Compound & Space group & System & Theory & Remark & Result \\
\hline
beta-trisilicon tetranitride & - & palladium atom occupying a silicon lattice site (Pd$_{Si}$), net spin 2 μB at charge 0 and 3 μB at charge -1 & HSE & the spin is unsure & offset ΔQ of the potential energy curve minima for charge states 0 and -1 2.06 amu^½ Å; peak atomic displacement for the 0/-1 charge-state pair 0.17 Å \\
gas-phase dissociative ionization e⁻ + Sb(OEt) → Sb⁺ + OEt + 2 e⁻ & - & - & r2SCAN-D4//ωB97X-D3(BJ) & not checked against measurements; an atom's spin-orbit lowering may be too small; a structure keeps a stray imaginary mode & 0 K thermochemical limit for the reaction 11.25 eV \\
the aqueous cleavage of the W-O bond of WO2(OH)-OWO2OH (a cluster model of WO3) by acetic acid & - & 3 further explicit waters, etchant at 1 mol/L, an alternative to the lowest path found, a path on which the metal first binds the new group & PBE0-D3(BJ)/SMD//B3LYP-D4 & this method missed its lab check; the metal has fewer neighbors than in many solids, so may react far more easily than its film; the metal may hold too few waters; ωB97M-V's barriers on metals are below measured ones; forms with a further bridge, which can be much lower, were left out & ΔG‡(25 °C, largest rise from reactants or any earlier minimum) 47.1 kJ mol⁻¹ \\
SiHF(a) → SiF(a) + H(a) on NiSi(111)-Ni/Si & - & - & harmonic transition-state theory on RPBE//rev-vdW-DF2 & the surface itself rearranges & log10 k$_{fwd}$ (s⁻¹) at 200 °C 8.5; log10 k$_{fwd}$ (s⁻¹) at 300 °C 9.2; log10 k$_{fwd}$ (s⁻¹) at 400 °C 9.8; log10 k$_b$ (s⁻¹ per site, unit coverages) at 300 °C 3.0 \\
cleavage of hydrogen from surface-bound HCN, with CN and H both staying adsorbed, on NbSi$_2$(10$\bar{1}$2) terminated by silicon & - & - & rev-vdW-DF2 & this method missed its lab check; the surface itself rearranges; the barrier may be far too high, as the path may not begin at the reactant's lowest pose & E$_{TS}$ − E$_{IS}$, with the adsorbed reactant as initial state 1.16 eV; saddle-point energy with respect to the gaseous reactant -1.02 eV \\
tetragonal (P42/nmc) Hf0.5Zr0.5O2 with S on 6.25% of the anion sites & - & stress-free, one quasi-random Hf16Zr16O60S4 cell & r²SCAN & not checked against measurements; the tetragonal cell is distorted, and is tetragonal only on average & average high-frequency dielectric constant ε$_∞$ 5.19 \\
bare Cu(111) surface & - & surface Cu atom (bonded to 9 Cu, and to Br of the adsorbate; level with the adsorbate-free surface's top heavy atom; one of 6 alike) beside reacted Br2 (split into 2 × Br (on Cu)), coverage 1.14 per nm² & r2SCAN ΔSCF on r2SCAN+rVV10 geometries & other products may be lower & BE(Cu 2p3/2) relative to the Fermi edge with single-line experimental calibration 932.62 eV; Cu 2p3/2 core-level shift with respect to the substrate line -0.19 eV; Cu 2p3/2 XPS shift due to initial-state effects, measured from the substrate's own peak -0.30 eV; ΔBE_final(Cu 2p3/2) vs. substrate peak 0.11 eV \\
Ru(0001) with 1 ML of H in fcc hollow sites & - & reaction SiMe3(NMe2) → C5H14NSi* + H* (by C-H scission; SiMe3(NMe2) = (dimethylamino)trimethylsilane), 1.01 nm² cell & r2SCAN+rVV10 & not checked against measurements & reaction energy from the separated reactants to the adsorbed products 0.39 eV \\
cleavage of iodine from surface-bound TaI$_3$, with TaI$_2$ and I both staying adsorbed, on Al$_3$Ta(110) terminated by aluminum & - & - & optB88-vdW//rev-vdW-DF2 & the same calculation in rev-vdW-DF2 missed its lab check & E$_{TS}$ − E$_{IS}$, with the adsorbed reactant as initial state 0.36 eV \\
reaction NbI$_2$⁺(g) → NbI⁺(g) + I(g) & - & - & ωB97M-V//ωB97X-D3(BJ) & not checked against measurements; includes a large, rough spin-orbit shift & energy change on dissociation at 0 K 2.71 eV \\
amorphous In-Ga mixed oxide with a molar In-to-Ga ratio of 3:1 & - & O atom (of a hydroxyl; neighbours In at 2.18 Å (which has 5 O), In at 2.25 Å (5 O), In at 2.29 Å (6 O); H at 1.007 Å; 1.01 Å from the defect) at interstitial H (charge +1; as a hydroxyl; nearest metals In at 2.5 Å, In at 2.7 Å, In at 2.7 Å, Ga at 2.8 Å and Ga at 2.9 Å), 1 eV broadening, energy scale calibrated to ZnO's measured peak & LAK with a full core hole on r2SCAN geometries & such values missed their lab check; a learned potential made the glass; includes a lasting rearrangement of the glass & O K-edge absorption threshold (taken at a cross-section of 0.25 Mb) 533.43 eV; O K-edge absorption centroid position in the 528–548 eV window 539.38 eV; E$_{peak}$ (O K-edge XAS, peak 1 of 2) 537.7 eV; position of the 2nd of 2 oxygen K-edge absorption peaks 540.1 eV \\
gas-phase reaction Nb(CF3)Cl4 → NbCl4 + CF3 & - & - & ωB97M(2)//PBE0-D3(BJ) & not checked against measurements & bond-breaking enthalpy at 298 K 146.8 kJ mol⁻¹ \\
third transition state in the aqueous cleavage of the Si-Si bond of Si(SiH3)2(OH)-SiH3 (a cluster model of silicon) by OH⁻ & - & 1 further explicit water, etchant at 1 mol/L, associative path; at this point: H transfer & ωB97M-V/SMD//B3LYP-D4 & - & IAO partial charge of the central Si 1.08 e; IAO charge on the leaving Si 0.03 e \\
fluorine-covered MgO(111) starting from 13.1 bridge-bonded F per nm², after 3.3 substitutions per nm² of one O by 2 F & - & 0.92 nm² cell & r2SCAN+rVV10 & a rebuilt layer, which a real surface needn't reach & mean net atomic charge (Bader) before modification, surface Mg that gains 1 added F neighbors 1.75 e; q_Mg from Bader analysis, averaged over surface Mg with 1 bonded added F, after modification 1.76 e; mean bond distance ⟨r⟩ before surface treatment for the surviving backbonds to F and O of a surface Mg atom to which the treatment attaches 1 new F 2.072 Å; mean interatomic distance along the retained back-bonds between surface Mg bound to 1 newly introduced F and its F and O neighbours, following modification 2.066 Å \\
wurtzite zinc(II) oxide & P6$_3$mc, no. 186 & magnesium-magnesium pair (Mg$_{Zn}$–Mg$_{Zn}$), charge 0, atom: O with 2 Mg at 1.96 Å and 2 Zn at 1.97 Å, 2.0 Å from the defect & HSE06 ΔSCF on r2SCAN geometries & such values missed their lab check & E$_B$(O 1s) − E$_B$(O 1s, perfect crystal) -0.12 eV \\
Si–O bond scission by the F⁻ ion in water for the SiH(OSiH$_3$)$_2$–OSiH$_3$ cluster model of hydrogen silsesquioxane (HSQ) & - & 3 further explicit waters, etchant at 1 mol/L, associative path & PBE0-D3(BJ)/SMD//B3LYP-D4 & this method missed its lab check & reactant-complex free energy at 25 °C, referenced to the free reactants 44.5 kJ mol⁻¹; ΔG of the adduct intermediate with respect to the separate reactants at 25 °C 37.2 kJ mol⁻¹; ΔG$_{TS2}$ relative to the free reactants (Si-O breaking, T = 25 °C) 71.3 kJ mol⁻¹; Gibbs free energy of the product complex relative to the separated reactants at 25 °C 42.0 kJ mol⁻¹ \\
O interstitial in amorphous InGaZnO$_4$ (cooling rate 3 K/ps) & - & at a site where it rests at charge 0 as a peroxide ion, with O bonded to Ga at 1.89 Å, Zn at 2.01 Å, Ga at 2.27 Å, and O bonded to Ga at 1.96 Å, Zn at 2.26 Å & HSE & a learned potential made the glass; not checked against measurements, and a related check on crystals missed; a single hole may be bound too weakly; one site in one model & charge-state transition level (0/-) under the CBM 1.01 eV; charge-state transition level (-/2-) under the CBM 0.94 eV; charge-state transition level (0/-) referenced to the VBM 1.57 eV; charge-state transition level (-/2-) referenced to the VBM 1.64 eV \\
non-crystalline HfO$_2$ on top of a single MoS$_2$ monolayer & - & O atom (bonded to 1 H at 0.97 Å and 2 Hf at 2.10 to 2.17 Å; bonded to the added H; 1.1 Å into the amorphous HfO2 from the interface) at interstitial H (charge +1; 0.2 Å into the amorphous HfO2 from the interface) in a stack & HSE06 ΔSCF on HSE06+D3(BJ) geometries & atoms' shifts narrowly missed their lab check; one small model of the interface & XPS binding-energy shift of O 1s from the same atom's defect-free value 2.69 eV \\
amorphous In-Zn oxide (In:Zn = 1:1) & - & Zn atom (neighbours O at 1.91, 1.94, 2.03 and 2.03 Å; nearest metal Zn at 2.94 Å; 4.0 Å from the defect) at an O vacancy (charge +2; the missing O was bonded to 4 In; nearest metals In at 2.1 Å, In at 2.3 Å, In at 2.6 Å, In at 2.7 Å and Zn at 3.0 Å) & LAK on r2SCAN geometries & such values missed their lab check; a learned potential made the glass; includes a lasting rearrangement of the glass & ⁶⁷Zn quadrupolar coupling constant C_Q 35.4 MHz; asymmetry parameter of the nuclear quadrupole interaction 0.21 \\
SF$_4$ adsorbed on H-terminated Si(100)-(2×1) with one H per dimer atom & - & coverage 0.85 per nm², reacted: split into SF2 (on Si) and 2 × F (on Si), 2 S-F bonds opened & RPBE-D3//r2SCAN+rVV10 & not checked against measurements; other products may be lower & E$_{ads}$ for reactive adsorption from the gas phase (negative if exothermic) -2.17 eV \\
amorphous In-Zn mixed oxide with a molar In-to-Zn ratio of 1:5 & - & O atom (bonded to 4 Zn; to 1 In and 4 Zn without the defect; 2.95 Å from the defect) at interstitial H (charge -1; as a hydroxyl; nearest metals Zn at 2.3 Å, Zn at 2.4 Å, Zn at 2.4 Å, Zn at 2.5 Å and In at 2.8 Å) & HSE06 on r2SCAN geometries & such values missed their lab check; a learned potential made the glass; it may ionize in a larger cell; metals trap two of the electrons, and in HSE06 such forms are almost never as stable as charge +1 & NQCC C_Q for ¹⁷O -1.19 MHz \\
amorphous Al$_2$O$_3$ with 7.2 OH/nm² & - & isopropoxodimethylaluminium adsorbed, 1.11 nm² cell, gas at 10 Pa & transition-state theory on ωB97M-V//r2SCAN+rVV10 & not checked against measurements; includes a surface proton's move; one patch of a glass that a learned potential made; the slab has a lower form & log₁₀ of the equilibrium fractional surface coverage of the undissociated molecule at 250 °C, reactions excluded 0.0 \\
amorphous Ga-Zn mixed oxide with a molar Ga-to-Zn ratio of 1:1 & - & Ga atom (with a share of the trapped electrons; neighbours O at 1.88, 1.88 and 1.92 Å; nearest metal Ga at 2.48 Å; 4.72 Å from the defect) at an O vacancy holding one H (charge -1; as H on metal; the missing O was bonded to 2 Ga and 1 Zn; nearest metals Ga at 1.9 Å, Zn at 1.9 Å, Ga at 2.4 Å, Zn at 3.2 Å and Ga at 3.3 Å) & r2SCAN ΔSCF & not checked against measurements; a learned potential made the glass; metals trap two of the electrons, and in HSE06 such forms are almost never as stable as charge +1; without the cell's charged background, about 0.2 eV higher per unit of positive charge & Ga 2p core-level binding energy shift relative to the Ga average in the defect-free film -0.75 eV \\
diamond-cubic Ge & Fd-3m & P on Ge's site next to interstitial H, at the measured lattice, charge 0, C3v symmetry & r²SCAN & the structure may be metastable in r2SCAN & H–Ge bond length at the defect (64-site supercell, single k-point) 1.599 Å; average distance between the defect P and its 3 neighbouring Ge atoms in a supercell of 64 lattice sites sampled at a single k-point 2.380 Å; net spin magnetic moment 0 Bohr magnetons \\
reaction Ti(NH3)CpCl3* → TiCpCl3* + NH3* on N/Ti-terminated TiN(100) & - & - & harmonic transition-state theory on optB88-vdW//rev-vdW-DF2 & the same calculation in rev-vdW-DF2 missed its lab check on barriers & log10 k$_{fwd}$ (s⁻¹) at 200 °C 10.2; log10 k$_{fwd}$ (s⁻¹) at 300 °C 10.7; log10 k$_{fwd}$ (s⁻¹) at 400 °C 11.1; log10 k$_b$ (s⁻¹ per site, unit coverages) at 300 °C 9.5 \\
reaction cyclo[C(CCH2)CCHCHCH]* → cyclo[CCCHCHCH]* + CH2C* on Ru/Si-terminated CsCl-type RuSi(110) & - & - & rev-vdW-DF2 & - & C–C distance at the transition state (breaking bond) 2.15 Å; TS imaginary mode frequency with a frozen slab (absolute value) 202 cm-1; q$_{Bader}$(ads) at the TS -2.02 e; ZPE difference between transition state and initial state -0.07 eV \\
ZrMoGe & Pnma & r2SCAN structure, axes b < a < c & PBEsol + Boltzmann transport with a constant relaxation time & the same calculation in r2SCAN missed its lab check on Hall coefficients for a constant mean free path; a component's sign depends on the scattering that is assumed & low-field ordinary Hall constant at 295 K for a field applied along the a direction (positive if hole-like) -0.596 ×10⁻¹⁰ m³/C; normal Hall coefficient at 295 K (low field along b, negative for n-type conduction) -5.05 ×10⁻¹⁰ m³/C; ordinary Hall coefficient R$_0$ in the low-field limit (T = 295 K, H ∥ c, negative for electrons) -1.13 ×10⁻¹⁰ m³/C; orientationally averaged weak-field ordinary Hall coefficient at 295 K -2.26 ×10⁻¹⁰ m³/C \\
amorphous oxide with a metal composition of In:Ga:Zn = 10:1:1 & - & O atom (bonded to 4 In at 2.14 to 2.24 Å), defect-free, quenched sample 2 & LAK on r2SCAN geometries & such values missed their lab check; a learned potential made the glass & NQCC C_Q for ¹⁷O -2.43 MHz \\
ordered Ga$_{0.125}$Al$_{0.875}$N & Cm, no. 8 & hydrogen atom occupying a nitrogen lattice site (H$_{N}$), an ordered alloy, on the 4b site with 3 Al + 1 Ga neighbours at a mean 1.90 Å, with the pure elements as reservoirs & r2SCAN with HSE06 band edges & not checked against measurements & ΔH$_f$ (E$_F$ = E$_{VBM}$ + E$_g$/2) 4.87 eV; ground-state defect charge for E$_F$ − E$_V$ = E$_g$/2 2 e \\
O vacancy with added 2 F near the interface of HfO2 on Si(001) & - & 0.3 Å into the amorphous HfO2 from interface 1, the upper (001) face of Si against HfO2 & r²SCAN & one site in one model; the defect moves or rebonds away from this site; a nearby site is lower; not checked against measurements & binding energy (positive if bound) relative to 2 separate atoms of interstitial F 6.0 Å into the amorphous HfO2 (Fermi level at the VBM of Si) 2.36 eV; binding energy (positive if bound) relative to 2 separate atoms of interstitial F 6.0 Å into the amorphous HfO2 (Fermi level at mid-gap of Si) 1.61 eV; binding energy (positive if bound) relative to 2 separate atoms of interstitial F 6.0 Å into the amorphous HfO2 (Fermi level at the CBM of Si) 0.85 eV \\
platinum dialuminide & Fm$\bar{3}$m, no. 225 & Pt–vacancy pair on the Al sublattice & GGA-PBEsol & the same calculation in r2SCAN missed its lab check on diffusion in compounds; its lowest form is 2 × Al vacancy plus Pt interstitial; a lower path may exist & E$_{mig}$ 1.55 eV; activation enthalpy of diffusion, ΔH$_f$ + ΔH$_m$, at stoichiometry and 300 °C 5.67 eV; migration barrier E$_m$ (reference: lowest metastable intermediate on the minimum-energy path) 0.85 eV \\
CH$_3$Cl on Mo(111) & - & - & rev-vdW-DF2 & this method missed its lab check on binding energies & free energy of adsorption with harmonic vibrational contributions at 200 °C and 10 Pa 0.45 eV; free energy of adsorption with harmonic vibrational contributions at 300 °C and 10 Pa 0.66 eV; free energy of adsorption with harmonic vibrational contributions at 400 °C and 10 Pa 0.86 eV \\